{"formula": "Si–N bond-breaking reaction between H3PO4 and SiF3-NHSiH3 (silicon nitride in the cluster approximation) under aqueous conditions", "case": "3 further explicit waters, etchant at 1 mol/L, associative path", "xc": "ωB97M-V/SMD//B3LYP-D4", "remark": "this method missed its lab check", "Gibbs free energy of the third intermediate (adduct) relative to the separated reactants at 25 °C [kJ/mol]": -35.3, "Gibbs energy of the fourth transition state relative to the separated reactants (Si-N breaks and 3 H transfers, 25 °C) [kJ/mol]": 8.6, "ΔG_PC relative to isolated reactants (T = 25 °C) [kJ/mol]": -44.5}
{"formula": "a-SiO2 (4.1 OH/nm²)", "case": "bis(cyclopentadienyl)cobalt adsorbed on a full inhibitor layer of bis(dimethylamino)dimethylsilane (bound by SiMe2(NMe2)2 + H* → SiC4H12N* + C2H7N; 2.1 per nm²), 1.45 nm² cell", "xc": "rev-vdW-DF2//r²SCAN+rVV10", "remark": "not checked against measurements; one patch of a glass that a learned potential made; the slab has a lower form", "molecular adsorption energy, E(surface + molecule) − E(surface) − E(molecule) [eV]": -0.69}
{"formula": "polar orthorhombic (Pca21) HfO2 with Y on 6.25% of the cation sites and Ta on 6.25% of the cation sites", "case": "stress-free, one quasi-random Hf28Y2Ta2O64 cell, uniform polarization reversal with the polar and spacer layers swapping roles", "xc": "DFT (LDA)", "remark": "not checked against measurements", "end-point energy difference of the switching path (final minus initial) at fixed dopant arrangement [meV per formula unit]": -1.6, "P_s = ΔP/2 along the c axis [μC/cm²]": 56.4}
{"formula": "reaction tmeda* → CH3N(CH2)CH2CH2N(CH3)CH3* + H* on Al/Co-terminated CoAl(110)", "case": "tmeda: tetramethylethylenediamine", "xc": "optB88-vdW//rev-vdW-DF2", "remark": "the same calculation in rev-vdW-DF2 missed its lab check", "activation energy (E_a) relative to the adsorbed reactant state [eV]": 0.75, "TS energy vs. gas-phase reactant [eV]": -0.74}